Calculated properties

| Compound | Symmetry | Method | Result |
|---|---|---|---|
| FrCuPaS3 | No. 63 | r2SCAN+rVV10 | average Fr Bader charge 0.83 e; average Cu Bader charge 0.44 e; average Pa Bader charge 2.19 e; average S Bader charge -1.15 e |
| La2CuSe | No. 63 | r2SCAN+rVV10 | free-carrier plasma frequency 2.83 eV; square root of the mean-square Fermi velocity 3.12 ×10⁵ m/s; bulk resistivity × electron mean free path 20.5 ×10⁻¹⁶ Ω m²; ωp,min 1.93 eV; plasma frequency along the direction where it is highest 3.32 eV; ρ0λ along the best axis 15.1 ×10⁻¹⁶ Ω m² |
| SnBiAs | No. 12 | r2SCAN+rVV10 | σ_abs/V for a small spherical nanoparticle in water at λ = 400–700 nm 10 μm²/μm³; σ_abs/V for a small spherical nanoparticle in water at λ = 700–1350 nm 6.0 μm²/μm³ |
| KLi2BiCl6 | No. 148 | r2SCAN+rVV10 | volume 27.7 A^3/atom |